Calculated properties

compound, symmetry, method, result
Cu2Te2O5Br2, P-4, r2SCAN+U, "4p-projected electron count per Br site in the occupied bands 5.5; bromine 4p band centre (filled states only, valence band top at zero) -1.31 eV; 2p-projected electron count per O site in the occupied bands 5.0; oxygen 2p band centre (filled states only, valence band top at zero) -3.58 eV"
tetragonal Fe3Pd12Ag, "P4/mmm, no. 123", r2SCAN meta-GGA, 3d-projected electron count per Fe site in the occupied bands 6.3; EF-referenced center of mass of the occupied Fe 3d partial DOS -4.06 eV; 4d-projected electron count per Pd site in the occupied bands 9.3; EF-referenced center of mass of the occupied Pd 4d partial DOS -2.81 eV; 4d-projected electron count per Ag site in the occupied bands 9.8; EF-referenced center of mass of the occupied Ag 4d partial DOS -4.34 eV
monoclinic PtRu2(NH3)10Cl10, "C2/m, no. 12", r2SCAN+rVV10, "1s-projected electron count per H site in the occupied bands 0.5; hydrogen 1s band centre (filled states only, valence band top at zero) -7.92 eV; 3p-projected electron count per Cl site in the occupied bands 5.5; chlorine 3p band centre (filled states only, valence band top at zero) -3.05 eV"
orthorhombic PtAuInTe3, "Cmcm, no. 63", r2SCAN+rVV10, 5p-projected electron count per In site in the occupied bands 1.7; 5s-projected electron count per Te site in the occupied bands 1.8; EF-referenced center of mass of the occupied Te 5s partial DOS -11.70 eV; 5p-projected electron count per Te site in the occupied bands 4.2; EF-referenced center of mass of the occupied Te 5p partial DOS -3.51 eV